{"formula": "amorphous HfO2 surface with an OH density of 6.7 nm⁻²", "case": "reaction Hhfac → hfac* + H* (by O-H scission; Hhfac = hexafluoroacetylacetone (enol)), A = 1.19 nm², P = 10 Pa", "xc": "transition-state theory on rev-vdW-DF2//r²SCAN+rVV10", "remark": "this method missed its lab check on sticking probabilities; no saddle was found; one patch of a glass that a learned potential made; the product can fall back, so it assumes a further step that takes 1 s", "lg(r_net / s⁻¹) per site, competing pathways excluded, T = 150 °C": 1.6, "lg(r_net / s⁻¹) per site, competing pathways excluded, T = 250 °C": -1.5, "lg(r_net / s⁻¹) per site, competing pathways excluded, T = 350 °C": -3.6, "lg(r_net / s⁻¹) per site, competing pathways excluded, T = 450 °C": -5.1}
{"formula": "a-Si3N4 surface bearing 4.3 NH2 groups and 4.3 NH groups per nm²", "case": "reaction Ru(tmm)(CO)3 → Ru(tmm)(CO)2* + CO (Ru(tmm)(CO)3 = tricarbonyl(trimethylenemethane)ruthenium) at a full inhibitor layer of trichloro(propyl)silane (bound by Si(nPr)Cl3 + H* → SiC3H7Cl2* + HCl; 2.6 per nm²), A = 1.16 nm², P = 10 Pa", "xc": "transition-state theory on optB88-vdW//r²SCAN+rVV10", "remark": "not checked against measurements; a higher saddle may lie on the way; from a constrained structure, not a true saddle; its edge-sharing tetrahedra may be unusually reactive; one patch of a glass that a learned potential made; the slab has a lower form; with estimated vibrations", "lg(r_net / s⁻¹) per site, competing pathways excluded, T = 150 °C": -20.3, "lg(r_net / s⁻¹) per site, competing pathways excluded, T = 250 °C": -16.4, "lg(r_net / s⁻¹) per site, competing pathways excluded, T = 350 °C": -13.8}
{"formula": "methylated amorphous SiO2 with 2.8 Si-CH3/nm² and 1.4 OH/nm² (model of SiOCH)", "case": "reaction Ru(PhEt)(Et-chd) → Ru(PhEt)* + Et-chd (Ru(PhEt)(Et-chd) = (1-ethyl-1,4-cyclohexadiene)(ethylbenzene)ruthenium), A = 1.45 nm², P = 10 Pa", "xc": "transition-state theory on HSE06-D3(BJ)//r²SCAN+rVV10", "remark": "r2SCAN+rVV10 missed its lab check on sticking probabilities; a lower path may exist; an upper limit; from a constrained structure, not a true saddle; one patch of a glass that a learned potential made; other bonds change too; the final products' energy is unknown; the product isn't quite the equation's; the slab may have a lower form; with estimated vibrations", "lg(r_net / s⁻¹) per site, competing pathways excluded, T = 150 °C": -13.2, "lg(r_net / s⁻¹) per site, competing pathways excluded, T = 250 °C": -11.2, "lg(r_net / s⁻¹) per site, competing pathways excluded, T = 350 °C": -9.8, "lg(r_net / s⁻¹) per site, competing pathways excluded, T = 450 °C": -8.8}
{"formula": "bare W(110)", "case": "reaction Hf(NO3)4 → HfN4O12* (with its ring open) at a full inhibitor layer of aniline (bound by aniline → C6H6N* + ½ H2; 2.0 per nm²), 1.48 nm² cell, gas at 10 Pa", "xc": "transition-state theory on r²SCAN+rVV10", "remark": "not checked against measurements; from a constrained structure, not a true saddle; other bonds change too; with estimated vibrations", "lg(r_net / s⁻¹) per site, competing pathways excluded, T = 150 °C": 4.1, "lg(r_net / s⁻¹) per site, competing pathways excluded, T = 250 °C": 4.0, "lg(r_net / s⁻¹) per site, competing pathways excluded, T = 350 °C": 4.0}
{"formula": "clean molybdenum (110) surface", "case": "reaction MoOF4 → MoF4* + O* at a full inhibitor layer of acetylacetone (enol) (bound by Hacac → C5H7O2* + ½ H2; 3.3 per nm²), A = 1.54 nm², P = 10 Pa", "xc": "transition-state theory on r²SCAN+rVV10", "remark": "not checked against measurements; each molecule is taken to wait as the bound ion; from a constrained structure, not a true saddle; the adsorbed precursor is ionized, so this holds only at about one per cell; the product can fall back, so it assumes a further step that takes 1 s; with estimated vibrations", "lg(r_net / s⁻¹) per site, competing pathways excluded, T = 250 °C": -10.2, "lg(r_net / s⁻¹) per site, competing pathways excluded, T = 400 °C": -10.7, "lg(r_net / s⁻¹) per site, competing pathways excluded, T = 550 °C": -11.1}
{"formula": "clean ruthenium (0001) surface", "case": "reaction [C6H17N2Si]* + HfCp(NMe2)3 → NMe2* + [C6H17N2Si]Hf(C5H5)(NMe2)2* (HfCp(NMe2)3 = (cyclopentadienyl)tris(dimethylamido)hafnium) at a full inhibitor layer of bis(dimethylamino)dimethylsilane (bound by SiMe2(NMe2)2 → SiC6H17N2* + ½ H2; 1.9 per nm²), A = 1.57 nm², P = 10 Pa", "xc": "transition-state theory on rev-vdW-DF2//r²SCAN+rVV10", "remark": "not checked against measurements; a structure isn't fully relaxed; from a constrained structure, not a true saddle; the final products' energy is unknown; with estimated vibrations", "lg(r_net / s⁻¹) per site, competing pathways excluded, T = 150 °C": -39.0, "lg(r_net / s⁻¹) per site, competing pathways excluded, T = 250 °C": -32.9, "lg(r_net / s⁻¹) per site, competing pathways excluded, T = 350 °C": -28.7}
{"formula": "amorphous Si2N2O (1.7 NH2/nm², 3.4 OH/nm², 3.4 NH/nm²)", "case": "reaction O-H* + Si2H6 → O-SiH2(SiH3)* + H2, A = 1.18 nm², P = 10 Pa", "xc": "transition-state theory on ωB97M-V//r²SCAN+rVV10", "remark": "r2SCAN+rVV10 missed its lab check on sticking probabilities; its edge-sharing tetrahedra may be unusually reactive; one patch of a glass that a learned potential made; the slab has a lower form", "lg(r_net / s⁻¹) per site, competing pathways excluded, T = 150 °C": -11.7, "lg(r_net / s⁻¹) per site, competing pathways excluded, T = 250 °C": -9.3, "lg(r_net / s⁻¹) per site, competing pathways excluded, T = 350 °C": -7.7, "lg(r_net / s⁻¹) per site, competing pathways excluded, T = 450 °C": -6.5}
{"formula": "amorphous Al2O3 surface with an OH density of 7.2 nm⁻²", "case": "reaction O-H* + Ru(EtCp)(dmpd) → O-Ru(dmpd)* + EtCpH (Ru(EtCp)(dmpd) = (2,4-dimethylpentadienyl)(ethylcyclopentadienyl)ruthenium), A = 1.11 nm², P = 10 Pa", "xc": "transition-state theory on HSE06-D3(BJ)//r²SCAN+rVV10", "remark": "r2SCAN+rVV10 missed its lab check on sticking probabilities; crowded by its periodic images; one patch of a glass that a learned potential made; the slab has a lower form; with estimated vibrations", "lg(r_net / s⁻¹) per site, competing pathways excluded, T = 150 °C": -19.0, "lg(r_net / s⁻¹) per site, competing pathways excluded, T = 250 °C": -14.7, "lg(r_net / s⁻¹) per site, competing pathways excluded, T = 350 °C": -12.3, "lg(r_net / s⁻¹) per site, competing pathways excluded, T = 450 °C": -10.6}
{"formula": "bare C54-phase TiSi2(001)", "case": "reaction aniline → NHPh* + H* (by N-H scission, with further changes of bonds), A = 1.57 nm², P = 10 Pa", "xc": "transition-state theory on r²SCAN+rVV10", "remark": "this method missed its lab check on sticking probabilities; assumes that the H is carried off; includes a rearrangement of the surface; other bonds change too; the slab has a lower form", "lg(r_net / s⁻¹) per site, competing pathways excluded, T = 150 °C": 2.4, "lg(r_net / s⁻¹) per site, competing pathways excluded, T = 250 °C": 4.0, "lg(r_net / s⁻¹) per site, competing pathways excluded, T = 350 °C": 4.3, "lg(r_net / s⁻¹) per site, competing pathways excluded, T = 450 °C": 4.1}
{"formula": "bare TiN(100)", "case": "reaction Mo(NtBu)2(NMe2)2 → Mo(NtBu)2(NMe2)* + NMe2* (Mo(NtBu)2(NMe2)2 = bis(tert-butylimido)bis(dimethylamido)molybdenum) at a full inhibitor layer of aniline (bound by aniline → C6H6N* + ½ H2; 4.5 per nm²), 1.78 nm² cell, gas at 10 Pa", "xc": "transition-state theory on r²SCAN+rVV10", "remark": "not checked against measurements; from a constrained structure, not a true saddle; its electronic state is in doubt; the final products' energy is unknown; with estimated vibrations", "lg(r_net / s⁻¹) per site, competing pathways excluded, T = 150 °C": -64.6, "lg(r_net / s⁻¹) per site, competing pathways excluded, T = 250 °C": -53.7, "lg(r_net / s⁻¹) per site, competing pathways excluded, T = 350 °C": -46.2}
{"formula": "clean platinum (111) surface", "case": "reaction Si(nPr)(OMe)3 → C6H15O3Si* + H* (by C-H scission; Si(nPr)(OMe)3 = trimethoxy(propyl)silane), A = 1.07 nm², P = 10 Pa", "xc": "transition-state theory on optB88-vdW//r²SCAN+rVV10", "remark": "r2SCAN+rVV10 missed its lab check on sticking probabilities; assumes that the H is carried off; its electronic state is in doubt; with estimated vibrations", "lg(r_net / s⁻¹) per site, competing pathways excluded, T = 150 °C": 1.9, "lg(r_net / s⁻¹) per site, competing pathways excluded, T = 250 °C": 1.0, "lg(r_net / s⁻¹) per site, competing pathways excluded, T = 350 °C": 0.3, "lg(r_net / s⁻¹) per site, competing pathways excluded, T = 450 °C": -0.1}
{"formula": "a-WO3 surface (4.1 OH nm⁻²) representing the native oxide of tungsten", "case": "reaction O-H* + Ru(EtCp)2 → O-Ru(EtCp)* + EtCpH (Ru(EtCp)2 = bis(ethylcyclopentadienyl)ruthenium) at a full inhibitor layer of (dimethylamino)trimethylsilane (bound by SiMe3(NMe2) + H* → SiC3H9* + C2H7N; 2.7 per nm²), less one molecule per cell,, A = 1.46 nm², P = 10 Pa", "xc": "transition-state theory on optB88-vdW//r²SCAN+rVV10", "remark": "not checked against measurements; no saddle was found; one patch of a glass that a learned potential made; the products lie above the transition state; with estimated vibrations", "lg(r_net / s⁻¹) per site, competing pathways excluded, T = 150 °C": -20.9, "lg(r_net / s⁻¹) per site, competing pathways excluded, T = 250 °C": -17.2, "lg(r_net / s⁻¹) per site, competing pathways excluded, T = 350 °C": -14.7}
{"formula": "dimerized Si(100)-(2×1) surface saturated with one H atom per dimer atom", "case": "reaction Si-H* + Ge2H6 → Si-GeH2(GeH3)* + H2, A = 1.18 nm², P = 10 Pa", "xc": "transition-state theory on r²SCAN+rVV10", "remark": "this method missed its lab check on sticking probabilities; an upper limit; with estimated vibrations", "lg(r_net / s⁻¹) per site, competing pathways excluded, T = 150 °C": -22.4, "lg(r_net / s⁻¹) per site, competing pathways excluded, T = 250 °C": -17.9, "lg(r_net / s⁻¹) per site, competing pathways excluded, T = 350 °C": -14.8, "lg(r_net / s⁻¹) per site, competing pathways excluded, T = 450 °C": -12.5}
{"formula": "model of the native oxide film on cobalt, wurtzite CoO(0001) with bridging OH at a surface density of 5.7 nm⁻²", "case": "reaction [C2H3O2]* + MoCl5 → Cl* + [C2H3O2]MoCl4* at a full inhibitor layer of acetic acid (bound by AcOH + OH* → C2H3O2* + H2O; 5.7 per nm²), less one molecule per cell,, A = 1.40 nm², P = 10 Pa", "xc": "transition-state theory on HSE06-D3(BJ)//r²SCAN+rVV10", "remark": "not checked against measurements; from a constrained structure, not a true saddle; its electronic state is in doubt; other bonds change too; the product can fall back, so it assumes a further step that takes 1 s; with estimated vibrations", "lg(r_net / s⁻¹) per site, competing pathways excluded, T = 250 °C": -9.9, "lg(r_net / s⁻¹) per site, competing pathways excluded, T = 400 °C": -10.7, "lg(r_net / s⁻¹) per site, competing pathways excluded, T = 550 °C": -11.2}